Computed values

compound; symmetry; functional; bulk modulus B [GPa]
SrMg4Zn; Pmma; r²SCAN; 34